DFT results

Q: What does SCAN+rVV10 give for PbNi2Y (P63/mmc) (remark: doubtful: it includes the strain energy of another functional's geometry)?
A: The formation energy is -0.37 eV per atom.

Task: estimate the r2SCAN+rVV10 result for Mo4W4Ta (I4/mmm).
Answer: formation energy -0.07 eV per atom

Task: estimate the r2SCAN+rVV10 result for Pb2HfPd9 (P-3m1) (remark: doubtful: it includes the strain energy of another functional's geometry).
Answer: formation energy -0.52 eV per atom

Q: What does MACE-MPA-0 (machine-learned potential) give for Ir4N (Pm-3m)?
A: The formation energy is 0.72 eV per atom.